Calculated properties

CdCl$_{2}$, freestanding sheet, biaxially strained in plane by +1.6% / LDA / softest optical mode frequency at q = 0 (negative if unstable) 132.1 1/cm
inverse perovskite Sc$_{3}$InN, (001) plane strained biaxially by -4.5%, remaining dimensions unchanged / GGA-PBEsol / average distance from each atom to its closest neighbor 2.303 angstrom / minimum first-shell distance around In 2.982 angstrom / distance from In to its farthest first-shell neighbor 3.053 angstrom
YLuO$_{3}$ (P3m1, trigonal) / HSE06@PBE / computed band-gap energy 5.80 eV
Hf2Zr5N7 (R-3m) / GGA-PBE / electronic DOS in a window of about ±0.4 eV centered on the Fermi energy 0.329 states/eV per atom
CoNi$_{3}$Si$_{8}$ (Pm$\bar{3}$m, cubic), +0.8% biaxial strain parallel to (110) / SevenNet-0 (machine-learned potential) / total energy per atom referenced to zero strain 0.645 meV atom⁻¹ / mean in-plane stress (negative in compression) 1.013 GPa
Pb$_{3}$Zn$_{3}$S$_{2}$Se$_{4}$ (P4mm, tetragonal) / GGA-PBEsol (remark: doubtful: it includes the strain energy of another functional's geometry) / E$_{form}$ -0.37 eV/atom
BeSnCTe (I2$_{1}$2$_{1}$2$_{1}$, orthorhombic) / r²SCAN (remark: doubtful) / electronic DOS in a window of about ±0.2 eV centered on the Fermi energy 0.102 states/eV per atom
Si$_{3}$GeSn$_{2}$ (P3m1, trigonal) / GGA-PBE / average volume per atom 25.7 Å3/atom